Simulation summary

When a (010)-oriented Fr$_2$Te$_3$Zn$_2$ surface (C2/m, no. 12) (film thickness 6.7 Å) is calculated with DFT-r2SCAN (remark: doubtful: the cell's symmetry or starting geometry may have kept it from a lower structure), the ionisation energy is 4.08 eV. When a (110)-oriented BeCdO$_2$ surface (I-42d, no. 122) (film thickness 6.5 Å) is calculated with r2SCAN+rVV10, the ionisation energy is 6.02 eV. We ran DFT-r2SCAN on the (11-20) surface of Cd4HgS4Se (R3m) (6.2 Å film) and found that its ionisation energy is 5.97 eV. When the (100) surface of CsGdTe4 (P4/nbm) (6.8 Å film) is calculated with DFT-PBEsol, the ionisation energy is 4.70 eV. When a neutral Ge vacancy (3-fold site) in a sheet of Ge2O3 (30-atom cell) is calculated with DFT (LDA), the ionisation energy is 6.45 eV. When a (100)-oriented ordered CdS$_{0.4}$Te$_{0.6}$ surface (Imm2, no. 44) (film thickness 4.4 Å) is calculated with HISS, the ionisation energy is 6.44 eV. When a (010)-oriented PbSe$_6$Sn$_5$ surface (C2/m, no. 12) (film thickness 12.7 Å) is calculated with r2SCAN+rVV10, the ionisation energy is 4.72 eV. When the (100) surface of LaSeO3F (P-1) (9.2 Å film) is calculated with DFT-HSE06, the ionisation energy is 7.89 eV. We ran DFT (LDA) on a (100)-oriented GeO$_2$ surface (Pnma, no. 62) (film thickness 4.8 Å) and found that its ionisation energy is 7.60 eV. We ran r2SCAN+SOC on a 2D sheet of OSn (Pca2$_1$, no. 29) (1L nanosheet) and found that its ionisation energy is 5.61 eV. In the lab, OSn (P4/nmm) shows an ionisation energy of 4.65 eV (film, p-type, measured in air, photoelectron spectroscopy in air). We ran DFT-HSE06 on a (100)-oriented ordered Rb$_{0.8}$K$_{0.2}$F surface (I4/mmm, no. 139) (film thickness 5.9 Å) and found that its ionisation energy is 6.56 eV. When a 2D sheet of Hf$_2$S$_{10}$SnTi$_2$ is calculated with DFT-HSE06, the ionisation energy is 6.91 eV.